{"compound": "CaAg2S2", "space_group": "P-3m1", "system": "(11-20) surface, 10.3 Å film", "method": "HISS", "remark": "doubtful: it includes the strain energy of another functional's geometry", "γ_surf [J/m²]": 0.66}